Computed values

bilayer of BiTeCl (Te-Bi-Cl from the bottom) with its upper layer shifted 7/12 of the cell's long diagonal from AbC CbA stacking, sites lettered from the bottom, anions in capitals, AbC AcB is at 1/3
functional: r²SCAN+rVV10
remark: not checked against measurements
energy relative to AbC AcB stacking: 5.12 meV per unit cell
interlayer spacing between the facing atomic planes: 3.134 Å
electrostatic potential step (vacuum above minus below): -1894.3 mV

a bilayer of HfSSe (Se-Hf-S from the bottom) on HfSe2 in AbC CbA stacking, sites lettered from the bottom, anions in capitals, strained to a common lattice
functional: HSE06-D3(BJ) on r²SCAN+rVV10 geometries
remark: not checked against measurements; sensitive to the layer spacing, which this method didn't relax
energy relative to AbC AcB stacking: 114.90 meV per unit cell